First-principles data

Compound	System	Method	Remark	Core-level Pd 3d5/2 binding-energy shift (relative to Pd bonded to 8 C in gaseous PdCp(allyl)) [eV]
gaseous bis(hexafluoroacetylacetonato)palladium (Pd(hfac)2)	Pd atom (bonded to 4 O), molecule in isolation	HSE06 ΔSCF on r2SCAN+rVV10 geometries	its lab check passed, but lacked some of these elements; functionals disagree widely; less sure for a transition metal in a compound	2.30